DFT results

With r2SCAN, we obtain for H_i near the amorphous SiO2/amorphous InGaZnO4 interface, model 2 (3.5 Å into the amorphous InGaZnO4 from interface 2, bonded to 1 O at charge +1, bonded to 1 Ga + 1 In at charge -1) (remark: one site in one model; one charge is only metastable; not converged with the cell's size; its depth differs with its charge; the same calculation in HSE06 missed its lab check) a (+1/-1) charge transition level above the VBM of amorphous InGaZnO4 of 2.70 eV.